## Ta2AlC MAX phase (P63/mmc), (10-10) surface, 10.6 Å film
r2SCAN results
mean density of states in a window of roughly ±0.2 eV centred on E_F: 0.426 states/eV per atom

## Fe2Co2PtNi3 (Pmm2, no. 25), neutral iron vacancy (next to 6 Co and 6 Ni), supercell size: 32 atoms, reference: pure elements
optPBE-vdW results
remark: doubtful: it includes the strain energy of another functional's geometry
E_form: 2.0 eV